Compound	Symmetry	Functional	Strong-absorption onset (α = 10 μm⁻¹) [eV]	Reflectivity at 589 nm [%]	Refractive index at 589 nm	Optical extinction coefficient at a wavelength of 589 nm	Refractive index at 193 nm	Optical extinction coefficient at a wavelength of 193 nm
PdGeTe3	C2/m	HSE06 hybrid DFT	1.554	46.33	4.490	1.823	1.753	2.057
La2ScAlO6	R-3, no. 148	TASK	5.813	11.49	2.025	0.000	2.603	0.742